Simulation summary

## Mo2Fe3Co (space group P63/mmc, #194)
r²SCAN results
field gradient Vzz (Co): -5.16 ×10²¹ V/m²
field gradient's asymmetry (Co): 0.00
quadrupole coupling size (Co): 52.4 MHz
highest NQR line (Co): 11.2 MHz